Formula  System  Theory  Remark  Result
β-Si3N4(0001) with 6.0 NH2 and 6.0 NH per nm²  reaction N-H* + N-SiH2Cl* → (N)2SiH2* + HCl (later ligand exchange; following N-H* + SiH2Cl2 → N-SiH2Cl* + HCl; the grafted Si is bonded to one NH of the surface), 1.50 nm² cell  r2SCAN+rVV10  not checked against measurements  best-site reaction energy, products separated 1.18 eV
N_O defect in a-In-Ga-O (In/Ga = 1/1)  O site originally coordinated by two Ga (1.90, 1.92 Å) and one In (2.24 Å), Fermi level at the CBM, referenced to ½N$_2$ and ½O$_2$  DD-PBE0  a learned potential made the glass; not checked against measurements, and a related check on crystals missed; one site in one model; may include the glass's own relaxation  E$_{form}$, charge state -1 3.05 eV
OH-covered a-SiO$_2$ with 4.1 OH sites per nm²  reaction O-H* + SiMe(OMe)3 → O-SiMe(OMe)2* + MeOH (first ligand exchange), computational cell spanning 1.45 nm^2  transition-state theory on HSE06-D3(BJ)//r2SCAN+rVV10 with a ωB97M-V cluster correction  r2SCAN+rVV10 missed its lab check on barriers; one patch of a glass that a learned potential made  log10 of the rate constant (s⁻¹) for reaction from the adsorbed state at 100 °C -5.5; log10 of the rate constant (s⁻¹) for reaction from the adsorbed state at 200 °C -1.8; log10 of the rate constant (s⁻¹) for reaction from the adsorbed state at 300 °C 0.6; log10 of the rate constant (s⁻¹) for reaction from the adsorbed state at 400 °C 2.3
gaseous CF2Cl  name: chlorodifluoromethyl radical  binary-encounter-Bethe (BEB) theory on Hartree-Fock orbitals with an ωB97M-V threshold  not checked against measurements  total electron impact ionisation cross-section at 10 eV 0.00489 Å²; total electron impact ionisation cross-section at 12 eV 0.110 Å²; total electron impact ionisation cross-section at 15 eV 0.397 Å²; total electron impact ionisation cross-section at 20 eV 1.30 Å²; total electron impact ionisation cross-section at 30 eV 3.18 Å²; total electron impact ionisation cross-section at 50 eV 5.21 Å²
Ga$_2$O$_3$ in the amorphous phase  O atom (of a hydroxyl; neighbours Ga at 1.86 Å (which has 5 O), Ga at 1.95 Å (5 O); H at 0.970 Å; 0.97 Å from the defect) at interstitial H (charge +1; as a hydroxyl; nearest metals Ga at 2.3 Å, Ga at 2.3 Å, Ga at 2.8 Å, Ga at 2.8 Å and Ga at 3.2 Å)  r2SCAN ΔSCF  a learned potential made the glass; without the cell's charged background, about 0.2 eV higher per unit of positive charge  E$_B$(O 1s) − ⟨E$_B$(O 1s, defect-free film)⟩ 1.88 eV
vacuum-separated ZrO$_2$ (112) slab containing 8 cation planes and constructed from the tetragonal structure (space group P42/nmc)  planes indexed using lattice constants 3.6, 3.6, 5.2 Å, after adsorption of 4 H$_2$O on each face of the 37 Å² cell  r2SCAN+rVV10  not checked against measurements; it may have no barrier to the lower form; sensitive to the arrangement of H; only metastable; the k-mesh can miss a band edge  mean electron affinity χ of the two faces, referenced to the bulk conduction band minimum 1.77 eV
amorphous Al$_2$O$_3$ with 7.2 OH per 100 Å² of surface  reaction O-H* + SiMe2(nOct)(NMe2) → O-SiMe2(nOct)* + HNMe2 (SiMe2(nOct)(NMe2) = (dimethylamino)dimethyl(octyl)silane), 2.22 nm² periodic slab model  ωB97M-V//r2SCAN+rVV10  not checked against measurements; one patch of a glass that a learned potential made; the slab has a lower form  final-state energy with products adsorbed, relative to reactants at infinite separation -1.66 eV; reaction energy between isolated reactants and isolated products -1.15 eV; ΔE$_{rxn}$ (separated reactants → separated products, surface annealed) -1.35 eV; by-product desorption energy 0.52 eV
pristine NiAl(110)  N atom (bonded to 3 C, and to Al of the surface) of intact adsorbed NMe3, coverage 1.08 × 10¹⁴ cm⁻²  r2SCAN ΔSCF on r2SCAN+rVV10 geometries  not checked against measurements  initial-state part of the N 1s shift (relative to N bonded to 3 C in gaseous NMe3, after adding the adsorbate-free surface's work function) 2.95 eV